{"compound": "K₄LiPu₃O₈", "space_group": "R-3m, No. 166", "method": "r²SCAN", "size of the spin moment per plutonium atom with spin-orbit interaction included [Bohr magnetons]": 3.69, "total spin moment M_spin with spin–orbit coupling (SOC) [μB per formula unit]": 12.54}
{"compound": "FeNbTe₂", "space_group": "Pmna, No. 53", "method": "r²SCAN+rVV10", "size of the spin moment per iron atom with spin-orbit interaction included [Bohr magnetons]": 2.52, "size of the spin moment per niobium atom with spin-orbit interaction included [Bohr magnetons]": 0.35, "total spin moment M_spin with spin–orbit coupling (SOC) [μB per formula unit]": 2.10}
{"compound": "AgAu2F12", "space_group": "P-1", "method": "r²SCAN+rVV10", "size of the spin moment per silver atom with spin-orbit interaction included [Bohr magnetons]": 0.56}
{"compound": "LiReO₃", "space_group": "R3c, No. 161", "method": "r²SCAN", "size of the spin moment per rhenium atom with spin-orbit interaction included [Bohr magnetons]": 0.53}
{"compound": "Hf₂ZrCo₉", "space_group": "R-3m, No. 166", "method": "r²SCAN", "size of the spin moment per hafnium atom with spin-orbit interaction included [Bohr magnetons]": 0.32, "size of the spin moment per zirconium atom with spin-orbit interaction included [Bohr magnetons]": 0.38, "total spin moment M_spin with spin–orbit coupling (SOC) [μB per formula unit]": 11.02}
{"compound": "CoTi₄Te₄", "space_group": "Ibam, No. 72", "method": "r²SCAN+rVV10", "size of the spin moment per cobalt atom with spin-orbit interaction included [Bohr magnetons]": 0.19, "size of the spin moment per titanium atom with spin-orbit interaction included [Bohr magnetons]": 0.19, "total spin moment M_spin with spin–orbit coupling (SOC) [μB per formula unit]": 0.84}
{"compound": "CrHfF6", "space_group": "I4/mmm", "method": "r²SCAN+U", "size of the spin moment per chromium atom with spin-orbit interaction included [Bohr magnetons]": 3.17}
{"compound": "CrCm₆Si₂S₁₄", "space_group": "P3, No. 143", "method": "r²SCAN", "size of the spin moment per chromium atom with spin-orbit interaction included [Bohr magnetons]": 3.27, "Cm-site μ_spin magnitude (incl. SO coupling) [Bohr magnetons]": 6.52}
{"compound": "FeCo2Sn3", "space_group": "Pmma", "method": "r²SCAN", "size of the spin moment per iron atom with spin-orbit interaction included [Bohr magnetons]": 2.66}
{"compound": "Co₃Cr₃Sb₂O₁₆", "space_group": "P1, No. 1", "method": "r²SCAN+U", "size of the spin moment per chromium atom with spin-orbit interaction included [Bohr magnetons]": 1.75, "total spin moment M_spin with spin–orbit coupling (SOC) [μB per formula unit]": 7.00}
{"compound": "K₂CeUTe₄", "space_group": "P2/m, No. 10", "method": "r²SCAN+rVV10", "size of the spin moment per cerium atom with spin-orbit interaction included [Bohr magnetons]": 1.07, "size of the spin moment per uranium atom with spin-orbit interaction included [Bohr magnetons]": 2.64, "total spin moment M_spin with spin–orbit coupling (SOC) [μB per formula unit]": 3.89}
{"compound": "Sr₂CeNpP₄", "space_group": "P2/m, No. 10", "method": "r²SCAN+rVV10", "size of the spin moment per neptunium atom with spin-orbit interaction included [Bohr magnetons]": 2.83}